{"compound": "loss of one O atom from adsorbed CFO to the Ir(111) surface, leaving CF* and O*", "method": "optB88-vdW//rev-vdW-DF2", "remark": "not checked against measurements", "reaction energy with each species adsorbed separately [eV]": 0.07}
{"compound": "clean Cu(111)", "system": "reaction Hf(NMe2)4 → C8H23HfN4* + H* (by C-H scission; Hf(NMe2)4 = tetrakis(dimethylamido)hafnium) at a full inhibitor layer of 1,3-dimethylimidazol-2-ylidene (bound by IMe → C5H7N2* + ½ H2; 3.4 per nm²), less one molecule per cell,, 1.48 nm² cell", "method": "optB88-vdW//r2SCAN+rVV10", "remark": "not checked against measurements; a product has no bond to the surface, and might desorb; the inhibitors move aside, over an unknown barrier", "final-state energy with products adsorbed, relative to reactants at infinite separation [eV]": 0.29}
{"compound": "amorphous SiO2 with 4.1 OH per nm²", "system": "reaction OH* + benzotriazole → C6H4N3* + H2O, 1.45 nm² cell", "method": "r2SCAN+rVV10", "remark": "not checked against measurements; one patch of a glass that a learned potential made; the slab has a lower form", "final-state energy with products adsorbed, relative to reactants at infinite separation [eV]": -0.40, "reaction energy between isolated reactants and isolated products [eV]": 0.19, "by-product desorption energy [eV]": 0.60}
{"compound": "dissociation of adsorbed CCCC into 2 adsorbed C2 on Ru(0001)", "method": "RPBE//rev-vdW-DF2", "remark": "not checked against measurements", "reaction energy with each species adsorbed separately [eV]": -0.20}
{"compound": "*CH2CCH → *CHCCH + *H on the Ni/Si-terminated NiSi(111) facet", "method": "optB88-vdW//rev-vdW-DF2", "remark": "not checked against measurements", "reaction energy with each species adsorbed separately [eV]": -0.09}
{"compound": "the reaction HCHO* → HCO* + H* on Rh(211)", "method": "RPBE//rev-vdW-DF2", "remark": "not checked against measurements", "reaction energy with each species adsorbed separately [eV]": -0.07}
{"compound": "the reaction Al(acac)Cl2* → AlCl2* + acac* on Al-terminated θ-CuAl2(001)", "system": "acac: acetylacetonate", "method": "RPBE//rev-vdW-DF2", "remark": "this method puts whole depositions too far uphill; an adsorbate has partly split; the surface itself rearranges", "reaction energy with each species adsorbed separately [eV]": 0.18}
{"compound": "the reaction BHCl* → BCl* + H* on Ni(111)", "method": "RPBE//rev-vdW-DF2", "remark": "not checked against measurements", "reaction energy with each species adsorbed separately [eV]": -0.37}
{"compound": "conversion of adsorbed CH3CCH2 and adsorbed oxygen into adsorbed CH3CCH and adsorbed OH on Mo(110)", "method": "optB88-vdW//rev-vdW-DF2", "remark": "not checked against measurements", "reaction energy with each species adsorbed separately [eV]": -0.06}
{"compound": "Al(C2H5)2* + CoCl2* -> Al(C2H5)2Cl* + CoCl* on Al/Co-terminated CoAl (110)", "method": "optB88-vdW//rev-vdW-DF2", "remark": "this method puts whole depositions too far uphill; the program warned about an electronic state", "reaction energy with each species adsorbed separately [eV]": -0.35}
{"compound": "clean (001) surface of C54-TiSi2", "system": "reaction HfCp(NMe2)3 → Hf(NMe2)3* + C5H5* (HfCp(NMe2)3 = (cyclopentadienyl)tris(dimethylamido)hafnium), 1.57 nm² cell", "method": "r2SCAN+rVV10", "remark": "not checked against measurements; other bonds change too; the slab has a lower form", "final-state energy with products adsorbed, relative to reactants at infinite separation [eV]": -2.38}
{"compound": "bare W(110)", "system": "reaction Hf(NO3)4 → HfN4O12* (with its ring open) at a full inhibitor layer of aniline (bound by aniline → C6H6N* + ½ H2; 2.0 per nm²), 1.48 nm² cell", "method": "rev-vdW-DF2//r2SCAN+rVV10", "remark": "not checked against measurements; other bonds change too", "final-state energy with products adsorbed, relative to reactants at infinite separation [eV]": -9.54}
{"compound": "Mo(HCl)(NH2)Cl* → Mo(NH2)Cl* + HCl* on the Mo/N-terminated β-Mo2N(001) surface", "method": "rev-vdW-DF2", "remark": "this method puts whole depositions too far uphill; the program warned about an electronic state", "reaction energy with each species adsorbed separately [eV]": 0.00}
{"compound": "pristine AlN(10-10)", "system": "etch step SOCl2(g) → Cl (on 1 Al) + SOCl (on 1 Al and 1 N) (SOCl2 breaking its S-Cl bond), 0.93 nm² cell", "method": "HSE06-D3(BJ)//r2SCAN+rVV10", "remark": "not checked against measurements", "relative energy of the product (separated reactants = 0) [eV]": -5.20}
{"compound": "elementary step Co(CO)3(NO)* + * → Co(CO)2(NO)* + CO* on Co(0001)", "method": "rev-vdW-DF2", "remark": "this method puts whole depositions too far uphill; a ligand is bound by another atom than usual", "reaction energy with each species adsorbed separately [eV]": -0.10}
{"compound": "the reaction SiO* → O* + Si* on Al-terminated Al3Ti(110)", "method": "optB88-vdW//rev-vdW-DF2", "remark": "not checked against measurements", "reaction energy with each species adsorbed separately [eV]": -0.83}
{"compound": "a-Si3N4 surface bearing 4.3 NH2 groups and 4.3 NH groups per nm²", "system": "reaction N-[C3H7Cl2Si]* + Ru(EtCp)2 → N-Ru(EtCp)* + [C3H7Cl2Si]EtCp (Ru(EtCp)2 = bis(ethylcyclopentadienyl)ruthenium) at a full inhibitor layer of trichloro(propyl)silane (bound by Si(nPr)Cl3 + H* → SiC3H7Cl2* + HCl; 2.6 per nm²), less one molecule per cell,, 1.16 nm² cell", "method": "optB88-vdW//r2SCAN+rVV10", "remark": "not checked against measurements; its edge-sharing tetrahedra may be unusually reactive; one patch of a glass that a learned potential made; the separated products may be too high; the slab has a lower form", "reaction energy between isolated reactants and isolated products [eV]": 3.06}
{"compound": "dissociation of SiH2F2* into SiHF2* and H* on Si-terminated hexagonal MoSi2(10-11)", "method": "optB88-vdW//rev-vdW-DF2", "remark": "not checked against measurements; the surface itself rearranges; a pose with a barely broken bond is lower", "reaction energy with each species adsorbed separately [eV]": -0.60}